Calculated properties

Si-for-Hf substitution at the (010)-plane 180° ferroelectric domain wall in o-phase (Pca2_1) Hf₀.₅Zr₀.₅O₂, tetragonal pattern unchanged across the wall, polar layers unshifted, cations ordered in alternating planes ⊥ c, charge q = 0, defect position (0, 0, 0) in nonpolar parent-cell coordinates, wall area 53 Å²/defect
functional: LDA on r²SCAN+rVV10 geometries
remark: not checked against measurements; the defect partly reverses its neighbours
defect binding energy at the domain wall, where positive values favor binding: 1.051 eV
absolute domain-to-domain energy difference of the defect: 0.001 eV

Er_Li defect at the (112̄0) 180° domain wall in R3c LiNbO₃, Y-wall, charge state +2, defect site (0.25, 0.25, 0.25) in rhombohedral coordinates of the non-polar reference structure, 82 Å² wall area per defect
functional: LDA on r²SCAN+rVV10 geometries
remark: not checked against measurements; uncorrected for its images' field, which can attract the wall
defect binding energy at the domain wall, where positive values favor binding: 0.018 eV
absolute domain-to-domain energy difference of the defect: 0.002 eV

Zr_Ti defect at a head-to-tail 90° (101) domain wall in tetragonal PbTiO₃, one defect per 89 Å² of domain wall, in charge state 0, at reduced coordinates (0.5, 0.5, 0.5) of the nonpolar parent cell
functional: PBEsol on r²SCAN+rVV10 geometries
remark: not checked against measurements
defect binding energy at the domain wall, where positive values favor binding: 0.114 eV
absolute domain-to-domain energy difference of the defect: 0.002 eV

Ta in place of Hf at the 180° domain wall on (010) in polar orthorhombic (Pca21) Hf0.5Zr0.5O2, with the tetragonal pattern reversed and the polar layers in register, which is locally Pbca, cations ordered in planes that alternate along c, charge +1, defect at (0, 0, 0) of the non-polar parent's cell, one defect per 53 Å² of wall
functional: r²SCAN+rVV10
remark: not checked against measurements; uncorrected for its images' field, which can attract the wall
defect binding energy at the domain wall, where positive values favor binding: -0.004 eV
absolute domain-to-domain energy difference of the defect: 0.000 eV

La in place of Hf at the 180° domain wall on (010) in polar orthorhombic (Pca21) Hf0.5Zr0.5O2, with the tetragonal pattern kept and the polar layers in register, cations ordered in planes that alternate along c, at -2% biaxial strain across the polar axis, charge -1, defect at (0, 0, 0) of the non-polar parent's cell, one defect per 53 Å² of wall
functional: LDA on r²SCAN+rVV10 geometries
remark: not checked against measurements; the periodic cell distorts the wall's potential step; a lower state, in which the wall leaves or distant rows reverse, isn't counted; uncorrected for its images' field, which can attract the wall
defect binding energy at the domain wall, where positive values favor binding: 0.456 eV

Si_Al at the 180° (101̄0) domain wall in wurtzite AlN, zigzag inversion domain wall IDB*, defect charge +1, one defect in every 93 Å² of wall plane
functional: HSE06 on r²SCAN+rVV10 geometries
remark: not checked against measurements; uncorrected for its images' field, which can attract the wall
defect binding energy at the domain wall, where positive values favor binding: 0.094 eV
absolute domain-to-domain energy difference of the defect: 0.000 eV

boron–scandium pair on the aluminum sublattice at the 180-degree (213̄0) domain wall in wurtzite-type AlN, IDB*-type boundary kinked every 2½ cells, advancing by displacement of its kinks, defect in the 0 charge state occupying (0.333, 0.667, 0) and (-0.667, -0.333, 0) of the non-polar parent structure's cell, 82 Å² of wall per defect
functional: PBEsol on r²SCAN+rVV10 geometries
remark: not checked against measurements
defect binding energy at the domain wall, where positive values favor binding: 0.240 eV
absolute domain-to-domain energy difference of the defect: 0.000 eV

Sc in place of Al paired with Sc in place of Al at the 180° domain wall on (21-30) in wurtzite AlN, an IDB* with a kink every 2½ cells, whose step moves those kinks, charge 0, defect at (0.333, 0.667, 0) and (-0.333, 0.333, -0.5) of the non-polar parent's cell, one defect per 82 Å² of wall
functional: r²SCAN on r²SCAN+rVV10 geometries
remark: not checked against measurements
defect binding energy at the domain wall, where positive values favor binding: 0.118 eV
absolute domain-to-domain energy difference of the defect: 0.000 eV

Y_Al at the 180° (101̄0) domain wall in wurtzite AlN, zigzag inversion domain wall IDB*, defect charge 0, one defect in every 185 Å² of wall plane
functional: HSE06 on r²SCAN+rVV10 geometries
remark: not checked against measurements
defect binding energy at the domain wall, where positive values favor binding: 0.096 eV
absolute domain-to-domain energy difference of the defect: 0.000 eV

Al_Hf–V_O complex at the 180° (100) domain wall in orthorhombic Pca2_1 Hf₀.₅Zr₀.₅O₂, reversal of the tetragonal pattern without a polar-layer shift, cations ordered on alternate planes normal to c, one defect of charge +1 per 51 Å² of wall, at (0, 0, 0) and (0.25, -0.25, 0.25) of the nonpolar prototype cell, O site in 3-fold coordination
functional: r²SCAN on r²SCAN+rVV10 geometries
remark: not checked against measurements; the defect changes its form as the wall passes; a layer can be half reversed, so the wall's places are only nominal; the wall doesn't stay at some places; the wall slides freely from some places; uncorrected for its images' field, which can attract the wall
defect binding energy at the domain wall, where positive values favor binding: 1.079 eV

Cr in place of Ga at the 180° domain wall on (10-10) in wurtzite GaN, the zigzag inversion boundary IDB*, charge 0, one defect per 99 Å² of wall
functional: r²SCAN+rVV10
remark: not checked against measurements
defect binding energy at the domain wall, where positive values favor binding: 0.266 eV
absolute domain-to-domain energy difference of the defect: 0.000 eV

V_O at the 180° (100) DW in polar o-phase HfO₂ (Pca2_1), with the tetragonal pattern reversed and the polar layers in register, charge +2, defect at (0.25, 0.75, 0.25) of the non-polar parent's cell, 3-fold O site, one defect per 51 Å² of wall
functional: LDA on r²SCAN+rVV10 geometries
remark: not checked against measurements; the wall slides freely from some places; the wall is held partway through a step, so it depends on the defects' spacing; uncorrected for its images' field, which can attract the wall
defect binding energy at the domain wall, where positive values favor binding: 1.071 eV

Mg in place of Al paired with Hf in place of Al at the 180° domain wall on (21-30) in wurtzite AlN, an IDB* with a kink every 2½ cells, whose step moves those kinks, charge 0, defect at (0.333, 0.667, 0) and (-0.667, -0.333, 0) of the non-polar parent's cell, one defect per 82 Å² of wall
functional: r²SCAN+rVV10
remark: not checked against measurements
defect binding energy at the domain wall, where positive values favor binding: 0.044 eV
absolute domain-to-domain energy difference of the defect: 0.000 eV

Al_Hf–V_O complex at the 180° (100) domain wall in orthorhombic Pca2_1 HfO₂, with the tetragonal pattern reversed and the polar layers in register, charge +1, defect at (0, 0, 0) and (-0.25, -0.25, 0.25) of the non-polar parent's cell, 3-fold O site, one defect per 51 Å² of wall
functional: LDA on r²SCAN+rVV10 geometries
remark: not checked against measurements; the wall slides freely from some places; uncorrected for its images' field, which can attract the wall
defect binding energy at the domain wall, where positive values favor binding: 0.765 eV

Gd-for-Hf substitution at the (100)-plane 180° ferroelectric domain wall in o-phase (Pca2_1) HfO₂, tetragonal order parameter of equal sign on both sides, polar layers in registry, charge q = -1, defect at (0.5, 0, 0.5) referred to the nonpolar parent cell, 51 Å² of wall per defect
functional: LDA on r²SCAN+rVV10 geometries
remark: not checked against measurements; the fixed cell favours places midway through a step; uncorrected for its images' field, which can attract the wall
defect binding energy at the domain wall, where positive values favor binding: 0.038 eV

Sr in place of Pb at the 180° domain wall on (100) in tetragonal PbTiO3, with a and b clamped to SrTiO3, charge 0, defect at (0, 0, 0) of the non-polar parent's cell, one defect per 65 Å² of wall
functional: r²SCAN on r²SCAN+rVV10 geometries
remark: not checked against measurements
defect binding energy at the domain wall, where positive values favor binding: 0.126 eV
absolute domain-to-domain energy difference of the defect: 0.001 eV

Hf in place of Ti at the 180° domain wall on (100) in tetragonal PbTiO3, with a and b clamped to SrTiO3, charge 0, defect at (0.5, 0.5, 0.5) of the non-polar parent's cell, one defect per 65 Å² of wall
functional: r²SCAN on r²SCAN+rVV10 geometries
remark: not checked against measurements
defect binding energy at the domain wall, where positive values favor binding: 0.083 eV
absolute domain-to-domain energy difference of the defect: 0.000 eV

Y in place of Hf paired with a vacancy of O at the 180° domain wall on (100) in polar orthorhombic (Pca21) HfO2, with the tetragonal pattern kept and the polar layers in register, charge +1, defect at (0, 0, 0) and (0.25, -0.25, -0.25) of the non-polar parent's cell, 3-fold O site, one defect per 51 Å² of wall
functional: PBEsol on r²SCAN+rVV10 geometries
remark: not checked against measurements; the wall slides freely from some places; the fixed cell favours places midway through a step; the wall is held partway through a step, so it depends on the defects' spacing; uncorrected for its images' field, which can attract the wall
defect binding energy at the domain wall, where positive values favor binding: 0.414 eV

V_O at the 180° (110) DW in polar o-phase Hf₀.₅Zr₀.₅O₂ (Pca2_1), with the tetragonal pattern reversed and the polar layers in register, cations ordered in planes that alternate along c, charge +2, defect at (0.25, 0.75, 0.25) of the non-polar parent's cell, 3-fold O site, one defect per 74 Å² of wall
functional: r²SCAN+rVV10
remark: not checked against measurements; uncorrected for its images' field, which can attract the wall
defect binding energy at the domain wall, where positive values favor binding: 0.818 eV
absolute domain-to-domain energy difference of the defect: 0.000 eV

C_N at the 180° (213̄0) domain wall in wurtzite AlN, IDB* structure, kink-kink separation 2.5 cells, kink-mediated wall motion using the existing kinks, defect charge state q = -1, areal density 1/(123 Å²) on the wall
functional: r²SCAN+rVV10
remark: not checked against measurements; uncorrected for its images' field, which can attract the wall
defect binding energy at the domain wall, where positive values favor binding: 0.016 eV
absolute domain-to-domain energy difference of the defect: 0.000 eV

O in place of N at the 180° domain wall on (21-30) in wurtzite AlN, an IDB* with a kink every 2½ cells, whose step moves those kinks, charge +1, one defect per 82 Å² of wall
functional: PBEsol on r²SCAN+rVV10 geometries
remark: not checked against measurements; uncorrected for its images' field, which can attract the wall
defect binding energy at the domain wall, where positive values favor binding: 0.136 eV
absolute domain-to-domain energy difference of the defect: 0.000 eV

Al_Zr–V_O complex at the 180° (100) domain wall in orthorhombic Pca2_1 ZrO₂, with the tetragonal pattern reversed and the polar layers in register, charge +1, defect at (0, 0, 0) and (0.25, -0.25, 0.25) of the non-polar parent's cell, 3-fold O site, one defect per 51 Å² of wall
functional: PBEsol on r²SCAN+rVV10 geometries
remark: not checked against measurements; the defect changes its form as the wall passes; a layer can be half reversed, so the wall's places are only nominal; uncorrected for its images' field, which can attract the wall
defect binding energy at the domain wall, where positive values favor binding: 0.952 eV

Fe in place of Al at the 180° domain wall on (11-20) in wurtzite AlN, the armchair inversion boundary, charge 0, one defect per 107 Å² of wall
functional: LDA on r²SCAN+rVV10 geometries
remark: not checked against measurements
defect binding energy at the domain wall, where positive values favor binding: 0.014 eV
absolute domain-to-domain energy difference of the defect: 0.000 eV

Fe_Ti defect at a head-to-tail 90° (101) domain wall in tetragonal PbTiO₃, one defect per 89 Å² of domain wall, in charge state -1, at reduced coordinates (0.5, 0.5, 0.5) of the nonpolar parent cell
functional: r²SCAN on r²SCAN+rVV10 geometries
remark: not checked against measurements; the periodic cell distorts the wall's potential step; uncorrected for its images' field, which can attract the wall
defect binding energy at the domain wall, where positive values favor binding: 0.047 eV
absolute domain-to-domain energy difference of the defect: 0.002 eV

F_O defect at the (112̄0) 180° domain wall in R3c LiNbO₃, Y-wall, charge state +1, defect site (0.25, 0.625, 0.875) in rhombohedral coordinates of the non-polar reference structure, 82 Å² wall area per defect
functional: r²SCAN+rVV10
remark: not checked against measurements; uncorrected for its images' field, which can attract the wall
defect binding energy at the domain wall, where positive values favor binding: -0.024 eV
absolute domain-to-domain energy difference of the defect: 0.019 eV

Zr in place of Al at the 180° domain wall on (11-20) in wurtzite AlN, the armchair inversion boundary, charge +1, one defect per 107 Å² of wall
functional: r²SCAN on r²SCAN+rVV10 geometries
remark: not checked against measurements; uncorrected for its images' field, which can attract the wall
defect binding energy at the domain wall, where positive values favor binding: 0.028 eV
absolute domain-to-domain energy difference of the defect: 0.000 eV

N-for-O substitution at the (010)-plane 180° ferroelectric domain wall in o-phase (Pca2_1) HfO₂, -1 charge state, 4-coordinated O site, defect position (0.25, 0.25, 0.25) in the nonpolar parent cell, 1 defect/53 Å² of wall, tetragonal mode changing sign across the wall with polar layers in register, local Pbca structure
functional: LDA on r²SCAN+rVV10 geometries
remark: not checked against measurements; uncorrected for its images' field, which can attract the wall
defect binding energy at the domain wall, where positive values favor binding: 0.007 eV
absolute domain-to-domain energy difference of the defect: 0.000 eV

F-for-O substitution at the (010)-plane 180° ferroelectric domain wall in o-phase (Pca2_1) HfO₂, tetragonal order parameter of equal sign on both sides, polar layers in registry, charge q = +1, defect at (0.25, 0.25, 0.25) referred to the nonpolar parent cell, O site (CN 4), 53 Å² of wall per defect
functional: r²SCAN on r²SCAN+rVV10 geometries
remark: not checked against measurements; uncorrected for its images' field, which can attract the wall
defect binding energy at the domain wall, where positive values favor binding: 0.507 eV
absolute domain-to-domain energy difference of the defect: 0.001 eV

gallium vacancy located in the (101̄0) 180° domain wall of wurtzite-structure GaN, zigzag inversion domain wall IDB*, defect charge -3, one defect in every 99 Å² of wall plane
functional: r²SCAN on r²SCAN+rVV10 geometries
remark: not checked against measurements; uncorrected for its images' field, which can attract the wall
defect binding energy at the domain wall, where positive values favor binding: 0.616 eV
absolute domain-to-domain energy difference of the defect: 0.000 eV

nitrogen vacancy located in the (101̄0) 180° domain wall of wurtzite-structure AlN, IDB*-type zigzag wall, -2% biaxial c-plane strain, defect charge +1, wall area per defect 92 Å²
functional: LDA on r²SCAN+rVV10 geometries
remark: not checked against measurements; uncorrected for its images' field, which can attract the wall
defect binding energy at the domain wall, where positive values favor binding: 0.255 eV
absolute domain-to-domain energy difference of the defect: 0.000 eV

La_Ga at the 180° (213̄0) domain wall in wurtzite GaN, IDB* structure, kink-kink separation 2.5 cells, kink-mediated wall motion using the existing kinks, defect charge state q = 0, areal density 1/(87 Å²) on the wall
functional: LDA on r²SCAN+rVV10 geometries
remark: not checked against measurements
defect binding energy at the domain wall, where positive values favor binding: 0.205 eV
absolute domain-to-domain energy difference of the defect: 0.000 eV

La_Zr–V_O complex at the 180° (100) domain wall in orthorhombic Pca2_1 ZrO₂, with the tetragonal pattern reversed and the polar layers in register, charge +1, defect at (0, 0, 0) and (0.25, -0.25, 0.25) of the non-polar parent's cell, 3-fold O site, one defect per 51 Å² of wall
functional: LDA on r²SCAN+rVV10 geometries
remark: not checked against measurements; the wall slides freely from some places; uncorrected for its images' field, which can attract the wall
defect binding energy at the domain wall, where positive values favor binding: 1.277 eV